Q: What does optB88-vdW//rev-vdW-DF2 give for the reaction Ru(Me-amd)2(CO)2* + H* → Ru(Me-amd)(CO)2* + HMe-amd* on Ru(0001) precovered with 10.1 H per nm² (1.59 nm² cell, HMe-amd: N,N'-dimethylacetamidine, Me-amd: N,N'-dimethylacetamidinate) (remark: the same calculation in rev-vdW-DF2 missed its lab check on clean surfaces' barriers; the search may have missed a lower arrangement of the layer; the clean surface's value is doubtful; the barrier may be too low, as DFT didn't follow the whole path; DFT didn't follow the whole path; the clean surface's cell may differ in width)?
A: The energy of the transition state less that on the clean surface, both relative to the gas is 0.72 eV.